DFT results

[r²SCAN] NaBaBiHfO6 (F-43m): energy separation ΔE to the next valence band = 0.00 eV
[r²SCAN] Eu6TeO12 (R-3, #148): formation enthalpy = -2.84 eV per atom
[r²SCAN] TiFeNiIr (Pmmm, #47): shortest Fe–Ni distance = 2.60 Å, shortest Ti–Ir distance = 2.60 Å
[r²SCAN] TaNbCrMn (F-43m, #216): Ta-site μ_spin magnitude (incl. SOC) = 0.21 μ_B, Nb-site μ_spin magnitude (incl. SOC) = 0.26 μ_B, Cr-site μ_spin magnitude (incl. SOC) = 0.70 μ_B, Mn-site μ_spin magnitude (incl. SOC) = 0.67 μ_B, spin contribution to the total magnetic moment with SOC = 0.70 μB per formula unit
[r²SCAN] W2Co3Rh3 (P-6m2): Rh-site μ_spin magnitude (incl. SOC) = 0.14 μ_B
[r²SCAN] Ta4Nb3Mn (P4/mmm, #123): magnetization M = 0.00 μB/atom
[r²SCAN] one-dimensional long-period superstructure PdCu3 (P4/mmm, #123): ρ × λ (worst axis) = 15.3 ×10⁻¹⁶ Ω m²
[r²SCAN] marcasite-type osmium diphosphide: single-crystal elastic constant C11 = 451 GPa, single-crystal elastic constant C12 = 134 GPa, single-crystal elastic constant C13 = 143 GPa, single-crystal elastic constant C22 = 575 GPa, single-crystal elastic constant C23 = 50.8 GPa, single-crystal elastic constant C33 = 364 GPa